{"compound": "amorphous In-Zn oxide (In:Zn = 2:1)", "system": "In atom (bonded to 6 O at 2.16 to 2.33 Å), defect-free, quenched sample 8", "method": "LAK on r2SCAN geometries", "remark": "such values missed their lab check, which had only other elements; a learned potential made the glass", "nuclear quadrupole interaction constant C_Q(¹¹⁵In) [MHz]": 189}
{"compound": "amorphous In-Ga oxide (In:Ga = 3:1)", "system": "In atom (bonded to 5 O; 3.29 Å from the defect) at an O vacancy (charge +2; the missing O was bonded to 4 In; nearest metals In at 2.2 Å, In at 2.4 Å, In at 2.7 Å, In at 2.7 Å and In at 3.3 Å)", "method": "r2SCAN meta-GGA", "remark": "such values missed their lab check, which had only other elements; a learned potential made the glass; includes a lasting rearrangement of the glass", "nuclear quadrupole interaction constant C_Q(¹¹⁵In) [MHz]": 147, "quadrupolar asymmetry parameter ηQ": 0.78}
{"compound": "amorphous In-Ga-Zn oxide (In:Ga:Zn = 4:1:1)", "system": "In atom (bonded to 6 O; 3.90 Å from the defect) at an O vacancy holding one H (charge +1; as H on metal; the missing O was bonded to 4 In; nearest metals In at 2.1 Å, In at 2.3 Å, In at 2.5 Å, In at 2.6 Å and Ga at 3.3 Å)", "method": "LAK on r2SCAN geometries", "remark": "such values missed their lab check, which had only other elements; a learned potential made the glass", "nuclear quadrupole interaction constant C_Q(¹¹⁵In) [MHz]": -163}
{"compound": "In-Zn-O in the amorphous phase (In:Zn at. ratio 1:2)", "system": "In atom (neighbours O at 2.03, 2.06, 2.10, 2.17 and 2.36 Å; nearest metal Zn at 3.00 Å; 1.95 Å from the defect) at an O vacancy (charge +2; the missing O was bonded to 2 In and 2 Zn; nearest metals Zn at 1.9 Å, In at 1.9 Å, Zn at 2.0 Å, In at 2.5 Å and Zn at 3.0 Å)", "method": "HSE06 on r2SCAN geometries", "remark": "such values missed their lab check, which had only other elements; a learned potential made the glass", "nuclear quadrupole interaction constant C_Q(¹¹⁵In) [MHz]": 270, "quadrupolar asymmetry parameter ηQ": 0.82}
{"compound": "In-Zn-O in the amorphous phase (In:Zn at. ratio 5:1)", "system": "In atom (bonded to 6 O at 2.02 to 2.46 Å), quenched, defect-free, sample ID 3", "method": "r2SCAN with semicore states", "remark": "such values missed their lab check, which had only other elements; a learned potential made the glass", "nuclear quadrupole interaction constant C_Q(¹¹⁵In) [MHz]": 350}
{"compound": "amorphous In-Ga-Zn oxide (In:Ga:Zn = 10:1:1)", "system": "In atom (bonded to 6 O; 3.79 Å from the defect) at an O vacancy holding one H (charge -1; as H on metal; the missing O was bonded to 2 In and 1 Ga; nearest metals In at 1.6 Å, In at 2.1 Å, Ga at 2.4 Å, Zn at 3.6 Å and In at 3.9 Å)", "method": "HSE06 on r2SCAN geometries", "remark": "such values missed their lab check, which had only other elements; a learned potential made the glass; it may ionize in a larger cell; metals trap two of the electrons, and in HSE06 such forms are almost never as stable as charge +1", "nuclear quadrupole interaction constant C_Q(¹¹⁵In) [MHz]": -121}
{"compound": "In-Ga-O in the amorphous phase (In:Ga at. ratio 2:1)", "system": "In atom (bonded to 6 O at 2.06 to 2.23 Å), quenched, defect-free, sample ID 3", "method": "r2SCAN with semicore states", "remark": "such values missed their lab check, which had only other elements; a learned potential made the glass", "nuclear quadrupole interaction constant C_Q(¹¹⁵In) [MHz]": -182}
{"compound": "non-crystalline In–Ga–Zn oxide with [In]:[Ga]:[Zn] = 1:1:4", "system": "In atom (bonded to 5 O; 3.47 Å from the defect) at interstitial H (charge +1; as a hydroxyl; nearest metals Zn at 2.3 Å, Ga at 2.6 Å, Ga at 2.7 Å, In at 2.9 Å and Zn at 2.9 Å)", "method": "HSE06 on r2SCAN geometries", "remark": "such values missed their lab check, which had only other elements; a learned potential made the glass; the sign means little, as η is near 1", "nuclear quadrupole interaction constant C_Q(¹¹⁵In) [MHz]": 106}
{"compound": "non-crystalline In–Ga–Zn oxide with [In]:[Ga]:[Zn] = 3:2:1", "system": "In atom (bonded to 5 O; to 6 O without the defect; 2.77 Å from the defect) at an O vacancy holding one H (charge -1; as H on metal; the missing O was bonded to 2 In and 2 Ga; nearest metals Ga at 1.6 Å, In at 2.1 Å, Ga at 2.2 Å, In at 2.8 Å and Zn at 3.4 Å)", "method": "HSE06 on r2SCAN geometries", "remark": "such values missed their lab check, which had only other elements; a learned potential made the glass; it may ionize in a larger cell; metals trap two of the electrons, and in HSE06 such forms are almost never as stable as charge +1", "nuclear quadrupole interaction constant C_Q(¹¹⁵In) [MHz]": 286}
{"compound": "non-crystalline In–Ga–Zn oxide with [In]:[Ga]:[Zn] = 3:1:1", "system": "In atom (bonded to 6 O at 2.10 to 2.35 Å), quenched, defect-free, sample ID 8", "method": "r2SCAN with semicore states", "remark": "such values missed their lab check, which had only other elements; a learned potential made the glass", "nuclear quadrupole interaction constant C_Q(¹¹⁵In) [MHz]": -214}
{"compound": "In-Zn-O in the amorphous phase (In:Zn at. ratio 1:1)", "system": "In atom (bonded to 5 O at 2.10 to 2.22 Å) (the lower in coupling of 2 such), quenched, defect-free, sample ID 7", "method": "r2SCAN with semicore states", "remark": "such values missed their lab check, which had only other elements; a learned potential made the glass; the sign means little, as η is near 1", "nuclear quadrupole interaction constant C_Q(¹¹⁵In) [MHz]": 200}
{"compound": "non-crystalline In₂O₃", "system": "In atom (bonded to 6 O; 2.63 Å from the defect) at interstitial H (charge +1; as a hydroxyl; nearest metals In at 2.6 Å, In at 2.6 Å, In at 2.6 Å, In at 2.7 Å and In at 2.8 Å)", "method": "LAK on r2SCAN geometries", "remark": "such values missed their lab check, which had only other elements; a learned potential made the glass", "nuclear quadrupole interaction constant C_Q(¹¹⁵In) [MHz]": -139}
{"compound": "amorphous In-Ga-Zn oxide (In:Ga:Zn = 2:3:1)", "system": "In atom (bonded to 6 O at 2.10 to 2.30 Å), defect-free, quenched sample 5", "method": "r2SCAN with semicore states", "remark": "such values missed their lab check, which had only other elements; a learned potential made the glass", "nuclear quadrupole interaction constant C_Q(¹¹⁵In) [MHz]": 248}
{"compound": "amorphous In-Ga-Zn oxide (In:Ga:Zn = 1:4:1)", "system": "In atom (bonded to 5 O; 3.63 Å from the defect) at interstitial H (charge +1; as a hydroxyl; nearest metals Ga at 2.3 Å, In at 2.8 Å, Ga at 3.0 Å, Zn at 3.1 Å and Ga at 3.2 Å)", "method": "HSE06 on r2SCAN geometries", "remark": "such values missed their lab check, which had only other elements; a learned potential made the glass; includes a lasting rearrangement of the glass", "nuclear quadrupole interaction constant C_Q(¹¹⁵In) [MHz]": -106}
{"compound": "In-Zn-O in the amorphous phase (In:Zn at. ratio 1:3)", "system": "In atom (bonded to 6 O; 3.74 Å from the defect) at an O vacancy with one H 4.1 Å away (charge -1; as H on metal; the missing O was bonded to 1 In and 3 Zn; the metals nearest to the vacant site are In at 1.4 Å, Zn at 1.8 Å, Zn at 2.1 Å, Zn at 2.7 Å and Zn at 3.3 Å)", "method": "HSE06 on r2SCAN geometries", "remark": "such values missed their lab check, which had only other elements; a learned potential made the glass; it may ionize in a larger cell; metals trap two of the electrons, and in HSE06 such forms are almost never as stable as charge +1", "nuclear quadrupole interaction constant C_Q(¹¹⁵In) [MHz]": 71}
{"compound": "non-crystalline In–Ga–Zn oxide with [In]:[Ga]:[Zn] = 2:1:1", "system": "In atom (bonded to 6 O; 3.76 Å from the defect) at interstitial H (charge -1; as a hydroxyl; nearest metals In at 2.4 Å, Ga at 2.5 Å, In at 2.8 Å, In at 2.8 Å and In at 3.2 Å)", "method": "r2SCAN meta-GGA", "remark": "such values missed their lab check, which had only other elements; a learned potential made the glass; it may ionize in a larger cell; metals trap two of the electrons, and in HSE06 such forms are almost never as stable as charge +1; includes a lasting rearrangement of the glass", "nuclear quadrupole interaction constant C_Q(¹¹⁵In) [MHz]": -200, "quadrupolar asymmetry parameter ηQ": 0.25}
{"compound": "a-InGaZnO₄ (low density, 5.24 g/cc)", "system": "In atom (with a share of the trapped electrons; neighbours O at 2.07, 2.22, 2.50 and 2.51 Å; nearest metal Zn at 2.54 Å; 1.91 Å from the defect) at an O vacancy with one H 2.5 Å away (charge -1; as H on metal; the missing O was bonded to 1 In and 2 Zn; the metals nearest to the vacant site are Zn at 1.2 Å, In at 1.9 Å, Zn at 2.8 Å, Ga at 3.1 Å and Ga at 3.4 Å)", "method": "HSE06 on r2SCAN geometries", "remark": "such values missed their lab check, which had only other elements; a learned potential made the glass; metals trap two of the electrons, and in HSE06 such forms are almost never as stable as charge +1", "nuclear quadrupole interaction constant C_Q(¹¹⁵In) [MHz]": -572, "quadrupolar asymmetry parameter ηQ": 0.63}
{"compound": "In-Ga-O in the amorphous phase (In:Ga at. ratio 1:5)", "system": "In atom (bonded to 5 O; 3.31 Å from the defect) at an O vacancy (charge +2; the missing O was bonded to 3 Ga; nearest metals Ga at 1.6 Å, Ga at 2.4 Å, Ga at 3.1 Å, In at 3.3 Å and Ga at 3.6 Å)", "method": "HSE06 on r2SCAN geometries", "remark": "such values missed their lab check, which had only other elements; a learned potential made the glass; includes a lasting rearrangement of the glass", "nuclear quadrupole interaction constant C_Q(¹¹⁵In) [MHz]": -195}